Computed values

With transition-state theory on r2SCAN+rVV10 with PBEsol's prefactor, we obtain for a single Cu adatom at a B-type step on Cu(111) with Mn in every other edge site (remark: this method missed its lab check on barriers; the added element's arrangement is assumed; the prefactor is assumed, and may be tenfold off; only a scale, as the barrier is under 3 kT) a rate per path of descending the step by exchange (250 °C) of 1.3e+11 s⁻¹ and a rate per path of descending the step by exchange (400 °C) of 2.3e+11 s⁻¹.